baddeleyite-type hafnia, Os on the Hf site, spin magnetic moments of 3 and 2 μB in charge states +1 and 0, respectively by DFT-r2SCAN (remark: such barriers missed their lab check, and real ones can be far lower) -> Marcus electron-capture barrier, q = +1 0.98 eV
InAs (F-43m) with a substitutional germanium concentration of 1.1×10²¹ cm⁻³ (6.25% of the arsenic sublattice), neutral dopants in a periodic supercell, undoped r2SCAN+rVV10 lattice parameters by DFT-r2SCAN (remark: the same calculation in HSE06 missed its lab check) -> SOC correction to m*_opt for the undoped host with rigid bands filled to the same hole density 20 %